Simulation summary

wurtzite-stannite CZSiS, B dopant on a Zn site, 1 out of 4 / HSE06 / calculated largest gap near E_F 1.870 eV / calculated energy of the lowest unoccupied state relative to the highest occupied state 0.000 eV [measured: undoped Cu2ZnSiS4 (orthorhombic wurtz-stannite, Pmn21): optical gap 3.25 eV (optical band edge)]
BaNiSb in P213, #198 / PBEsol (remark: without LO-TO splitting) / maximum zone-center phonon frequency (no LO-TO splitting) 242 cm⁻¹
InGa5P2As4 in Cm, #8, point defect Ga_As⁰ (site 2 of 4), calculated in a cell of 36 atoms / PBEsol / calculated energy of the lowest unoccupied state relative to the highest occupied state 0.000 eV
InGaAsSb in P1, #1, point defect V_As⁰ (next to 3 Ga and 1 In), calculated in a cell of 32 atoms / r²SCAN (remark: doubtful: a label or description may not fit the structure that was computed) / average nearest-neighbor outward relaxation at the defect site -0.575 angstrom
AgAlS2 in P3m1, Ru substituting for Ag, 1 in 9 / r²SCAN / total magnetic moment per cell 3 Bohr magnetons / maximum site-projected spin moment 1.996 Bohr magnetons
AuAl in P4/nmm, (001) surface, 21.0 Å film / r²SCAN / near-Fermi-level density of states (DOS, window half-width ≈ 0.2 eV) 0.241 states/eV per atom
SrNi4O8 in R-3m, #166, point defect Ge_O (site 2 of 2), 1/16 substitution / r2SCAN+rVV10 (remark: doubtful: the moment doesn't fit the electron count, so bands are partly filled on this k-mesh) / total magnetic moment per cell 5.317 Bohr magnetons / maximum site-projected spin moment 1.306 Bohr magnetons
B2 VRu in Pm-3m, #221, point defect Sr_V, 1/16 substitution / HSE06 / substitution energy 3.36 eV